Calculated properties

Crystal	Space group	Case	Functional	Remark	Result
YCo4B (10-10)	P6/mmm	-	RPBE	-	E_ads(N) from RPBE -1.51 eV
Sc2Co3Ga (0001)	P6_3/mmc	-	RPBE	-	E_ads(N) from RPBE -1.47 eV
VAs (10-10)	P6_3/mmc	-	RPBE	-	E_ads(N) from RPBE -0.10 eV
Y7In3O2	Cmmm	(010) surface	RPBE	-	E_ads(N) from RPBE -1.04 eV
Y2GeSi (001)	P2_1/m	-	RPBE	-	E_ads(N) from RPBE -0.71 eV
Y2Ni2In (010)	Cmmm	-	RPBE	relaxed again to a volume 8% larger than its try's	E_ads(N) from RPBE -0.81 eV
LaIr3 (0001)	R-3m	slab: large	RPBE	-	E_ads(N) from RPBE -0.59 eV; E_ads(O) from RPBE -0.89 eV; ΔE_N* − ΔE_O* (RPBE) 0.30 eV
Th3Ni13B2 (0001)	P6/mmm	-	RPBE	-	E_ads(N) from RPBE -0.41 eV
Ti4N5	I4/m	-	RPBE	-	E_ads(N) from RPBE 1.17 eV
α-B6O (10-14)	-	-	RPBE	-	E_ads(N) from RPBE -0.50 eV
Zr2Ru5Ga2 (191)	Cmcm	-	RPBE	-	E_ads(N) from RPBE -1.00 eV
GaAl3Sb4 (102)	I-42m	-	RPBE	-	E_ads(N) from RPBE 0.67 eV
Dy2Au2Sn (101)	P4_2/mnm	-	RPBE	-	E_ads(N) from RPBE -0.51 eV
Fe23B6	Cmmm	(010) surface	RPBE	-	E_ads(N) from RPBE -0.03 eV
ZrPb2	P6222	(11-21) surface	RPBE	-	E_ads(N) from RPBE -1.48 eV
Sc2Co2NiSi	Cmcm	(112) surface	RPBE	-	E_ads(N) from RPBE -1.24 eV
MoAlGe (010)	Fdd2	slab: large	RPBE	-	E_ads(N) from RPBE -0.66 eV
NaLa3Tl4 (110)	Im-3m	-	RPBE	-	E_ads(N) from RPBE -1.74 eV
Nd11Ni4In9 (110)	Cmmm	-	RPBE	-	E_ads(N) from RPBE -1.60 eV
Nb5C4 (001)	I4/m	-	RPBE	-	E_ads(N) from RPBE -1.69 eV
La4Bi2O (112)	I4/mmm	-	RPBE	-	E_ads(N) from RPBE -2.45 eV
orthorhombic OsB2 (110)	-	-	RPBE	-	E_ads(N) from RPBE 0.09 eV; E_ads(O) from RPBE -0.24 eV; ΔE_N* − ΔE_O* (RPBE) 0.32 eV
NaCl-type ScO (100)	-	-	RPBE	-	E_ads(N) from RPBE -2.64 eV
Fe14CoAl (001)	Cmmm	-	RPBE	-	E_ads(N) from RPBE -1.03 eV